Computed values

With r2SCAN+D4, averaged at 300 K, we obtain for Cl1 Cu1 Se1 Te1 [P2_1/c] a mean hole mass of 2.37 mₑ. With r2SCAN, averaged at 300 K, we obtain for silver(II) oxide [P2_1/c] a mean hole mass of 1.36 mₑ. With r2SCAN, averaged at 300 K, we obtain for O3 Ti1 Tl2 [Cmcm] a mean hole mass of 1.28 mₑ. Calculations on AlSiTe3 [P-31m] with r2SCAN+D4, averaged at 300 K yield a mean hole mass of 0.56 mₑ. With r2SCAN, averaged at 300 K, we obtain for Li1 P3 Zn4 [Cm] a mean hole mass of 0.38 mₑ. With r2SCAN, averaged at 300 K, we obtain for Na1 Nb1 O2 [P6_3/mmc] a mean hole mass of 0.73 mₑ. With r2SCAN, averaged at 300 K, we obtain for Ag1 Na1 S4 Y2 [R-3m] a mean hole mass of 1.352 mₑ. With r2SCAN+rVV10, averaged at 300 K, we obtain for Ca2SBr2 [R-3m] a mean hole mass of 1.19 mₑ. With r2SCAN, averaged at 300 K, we obtain for lead hafnate [Ima2] a mean hole mass of 0.86 mₑ. With a calculation of effective masses (r2SCAN on HSE06+D3's structure, without spin-orbit coupling), we obtain for β-hafnium nitride iodide a mean hole mass of 0.77 mₑ, a density-of-states mass of the electrons of 2.99 mₑ, an electron mass in the lightest direction of 0.62 mₑ, an electron mass in the heaviest direction of 9.82 mₑ, an electrons' distance to the next band at their edge of 1.38 eV and a density-of-states mass of the holes of 1.41 mₑ. With r2SCAN+D4, averaged at 300 K, we obtain for As1 Ga1 Ge2 [R3m] a mean hole mass of 0.29 mₑ. With r2SCAN+rVV10, averaged at 300 K, we obtain for T2-MgAl2C2 a mean hole mass of 0.64 mₑ. With r2SCAN, averaged at 300 K, we obtain for LuAsOI [P-3m1] a mean hole mass of 1.84 mₑ. Calculations on Br5 Cd2 Cs2 I1 [I422] with r2SCAN+rVV10, averaged at 300 K yield a mean hole mass of 1.81 mₑ. With r2SCAN+rVV10, averaged at 300 K, we obtain for Cl1 I1 N2 Zr2 [P2/m] a mean hole mass of 1.64 mₑ. Calculations on chalcopyrite silver aluminum selenide with r2SCAN, averaged at 300 K yield a mean hole mass of 1.25 mₑ. With r2SCAN+rVV10, averaged at 300 K, we obtain for GeTe [Pnma] a mean hole mass of 0.27 mₑ. When GeTe (R3m) is measured, the hole mass is 0.3 m_e (2e+20 carriers per cm³, density-of-states). With r2SCAN+rVV10, averaged at 300 K, we obtain for As4 S1 [Pmma] a mean hole mass of 0.44 mₑ. With r2SCAN, averaged at 300 K, we obtain for Mg1 N2 Zr1 [R-3m] a mean hole mass of 0.97 mₑ. With r2SCAN+rVV10, averaged at 300 K, we obtain for aluminum monosulfide [P-3m1] a mean hole mass of 0.77 mₑ. With a calculation of effective masses (r2SCAN on HSE06's structure, without spin-orbit coupling), we obtain for BaPbHf2O6 [Imm2] a mean hole mass of 1.43 mₑ, a density-of-states mass of the electrons of 0.76 mₑ, an electron mass in the lightest direction of 0.34 mₑ, an electron mass in the heaviest direction of 0.63 mₑ, an electrons' distance to the next band at their edge of 1.33 eV and a density-of-states mass of the holes of 3.88 mₑ. Calculations on Ge2 H3 Na1 O1 [P-3m1] with r2SCAN+rVV10, averaged at 300 K yield a mean hole mass of 0.41 mₑ. Calculations on Cs2 Hg3 S8 Sn2 [P-1] with r2SCAN+rVV10, averaged at 300 K yield a mean hole mass of 1.62 mₑ. With r2SCAN, averaged at 300 K, we obtain for rhombohedral barium bismuthate a mean hole mass of 0.67 mₑ.